First-principles data

| formula | space group | case | method | result |
|---|---|---|---|---|
| intermetallic Pt₃NiCu₈ | No. 47 | -0.75% uniaxial strain along [100] | PBEsol | lattice constant a 3.637 Å; unit cell dimension b 3.692 Å; lattice parameter c 11.02 Å; calculated density 12.94 g cm⁻³; avg. NN distance rNN 2.579 Å; minimum first-shell coordination distance d_min of Cu 2.565 Å |
| zinc-blende SiGe | F-43m | - | PBEsol | lattice constant a 5.538 Å; calculated density 3.939 g cm⁻³; avg. NN distance rNN 2.398 Å; minimum first-shell coordination distance d_min of Si 2.398 Å; maximum first-shell Si–neighbour separation r_max 2.398 Å |
| C₂SiSn | No. 156 | -1.2% biaxial strain in the (0001) plane | PBE | lattice constant a 3.309 Å; lattice parameter c 16.59 Å; calculated density 5.412 g cm⁻³; avg. NN distance rNN 1.985 Å; minimum first-shell coordination distance d_min of Si 1.861 Å; maximum first-shell Si–neighbour separation r_max 2.003 Å |
| Ti2SiGe | P2/m | +3% biaxial strain in the (001) plane | PBEsol | lattice constant a 2.909 Å; unit cell dimension b 3.885 Å; lattice parameter c 5.554 Å; calculated density 5.296 g cm⁻³; avg. NN distance rNN 2.637 Å; minimum first-shell coordination distance d_min of Si 2.620 Å |